Formula, Symmetry, Method, Elastic-constant Debye temperature TD [K]
GaAlPN, #115, r2SCAN meta-GGA, 589.1
LiIrS2, P-3m1, HISS, 348.0
Ba₂AgAuO₄, #12, CAM-B3LYP, 239.8
Ta2WMo, P4/mmm, DFT (PBEsol), 300.5
ScHfPtPd, F-43m, DFT (PBEsol), 229.0
InB3P2As2, Amm2, HSE06 hybrid DFT, 510.9
YAlC, #63, HSE06 hybrid DFT, 549.3
GaAlIn₂SbAs₃, #25, PET-OMAD-S (machine-learned potential), 252.2
Au₃Sn₄, #12, DFT (PBEsol), 143.6
Cr₆PdPtN₂, #225, DFT-LDA, 615.6
RbH₂PO₃S, #8, DFT (PBEsol), 306.4
K₂Tl₃InCl₆, #5, DFT (PBEsol), 138.7
Zn₅S₄Se, #82, DFT (PBEsol), 336.3
Ga₂Al₃P₅, #5, PET-OMAD-S (machine-learned potential), 457.2
BaMg2Au, R3m, DFT (PBEsol), 170.5
V₂Co₃Ni, #65, DFT (PBEsol), 533.1